harmonic transition-state theory on RPBE//rev-vdW-DF2 run on elementary step AlCl3I* + * → AlCl2I* + Cl* on Al3Ta(110) with Al termination finished: log10 of the forward rate coefficient in s⁻¹ at 200 °C = 4.7, log10 of the forward rate coefficient in s⁻¹ at 300 °C = 6.1, log10 of the forward rate coefficient in s⁻¹ at 400 °C = 7.1, lg(k_rev/s⁻¹) at 300 °C, site-normalised, unit coverages = 0.5